DFT results

Formula	Symmetry	System	Theory	Compression modulus [GPa]
PdCu6Al7	P2/m	-	r2SCAN	140
Hf3TiP4	P-6m2	P-6m2 order with 50% unlike pairs	PET-OMAD-S (machine-learned potential)	146